1. tetragonal Co<sub>2</sub>PdCuO in P4/mmm: r2SCAN-L (remark: doubtful: it includes the strain energy of another functional's geometry) energy of mixing from Pd3CuO and Co3CuO in the Pm-3m structure 17.80 meV/atom